DFT results

formula & space group & method & bulk modulus K [GPa] \\
\hline
tetragonal Mo$_{2}$RuNi & I4/mmm, no. 139 & GGA-PBEsol & 286 \\
rhombohedral SnGe$_{8}$C & R3m, no. 160 & PET-MAD-S 1.6 (machine-learned potential) & 67 \\